First-principles data

Compound  System  Method  Remark  Result
subsurface interstitial H beneath the ferromagnetic Co(0001) surface  the most weakly bound atom of an adsorbed layer of 14.7 H atoms/nm² (7 per cell), with the others left on the surface, most stable site up to 2.15 Å deep  BEEF-vdW on rescaled rev-vdW-DF2 geometries  the same calculation in rev-vdW-DF2 missed its lab check on pure metals  energy relative to the H adatom 0.54 eV
oxygen vacancy near the HfO2/GaN(0001) interface  0.8 Å into the amorphous HfO2 from interface 1, the Ga face, (0001), of GaN against HfO2, at a site bonded to 1 Ga + 2 Hf, Fermi level at the VBM of GaN, against O2 molecules  r2SCAN  one site in one model; includes a wider rearrangement of the stack; not converged with the cell's size; not checked against measurements  defect formation energy E_f for q = +1 3.66 eV; defect formation energy E_f for q = 0 5.14 eV
a-InGaZnO4 terminated by OH at an areal density of 6.9 nm⁻²  band of the Si-H stretch of SiH3 bonded to O (the 3rd highest in wavenumber of 3 such; one mode per cell) at the reacting site before the step O-H* + O-SiH3* → (O)2SiH2* + H2 (earlier: SiH3(NiPr2) binds at O-H and loses NiPr2 as HNiPr2), 1.2 nm² cell  r²SCAN+rVV10  such values missed their lab check in r2SCAN+rVV10; one small patch, and a learned potential made the glass  ν̃_harm 2123 cm-1; 0→1 transition wavenumber (Morse oscillator estimate) 2045 cm-1; harmonic frequency with H replaced by D 1526 cm-1
gas-phase proton-transfer reaction SiHCl3 + CH3SH → SiHCl2SCH3 + HCl  -  r²SCAN-D4//ωB97X-D3(BJ)  the same calculation in ωB97M-V missed its lab check on activation energies  ΔH‡ (298 K, singlet path, vs. separated reactants) 93.5 kJ/mol